First-principles data

[DFT-r2SCAN] Zr3CAs in Cmcm: E_form = -1.14 eV/atom
[DFT-PBEsol] NiPdAuZn3 in I4/mmm: E_form = -0.35 eV/atom
[PET-OMat-S (machine-learned potential)] Hf2Zr2TiN5 in I4mm: E_form = -1.79 eV/atom
[r2SCAN+SOC] TiNb4C4 in I4/m: E_form = -0.79 eV/atom
[DFT-HSE06] Sn2PtSe6 in R-3, sheet, 1 layer (remark: doubtful: it includes the strain energy of another functional's geometry): E_form = -0.46 eV/atom
[DFT-r2SCAN] Ti4Mo3 in Cm: E_form = -0.09 eV/atom
[r2SCAN+rVV10] Ni2Si in P4/nmm: E_form = -0.47 eV/atom; vs expt.: Ni2Si (anti-PbCl2 type, low-temperature form, Pnma): formation enthalpy = -132 kJ/mol (298 K)
[PET-MAD-S 1.6 (machine-learned potential)] Cs2AgBiI2Br4 in I4/mmm: E_form = -1.33 eV/atom